Computed values

| crystal | space group | theory | remark | volume per atom [Å³ per atom] |
|---|---|---|---|---|
| C4Mo2SiTi | P3m1, no. 156 | r2SCAN meta-GGA | - | 12.2 |
| Ge2H8NO2P | P21/c, no. 14 | rVV10 | doubtful: it relaxed to a cell whose proportions differ from the given one's by over 8% | 11.9 |